First-principles data

According to RPBE, NiAl (CsCl prototype), Σ5 (210)[001] symmetric tilt grain boundary, interstitial H (one impurity atom per 0.73 nm²) (remark: not checked against measurements) has a segregation energy for the energetically preferred site, interstitial solute in bulk NiAl as reference (negative = stable segregation) of -0.62 eV.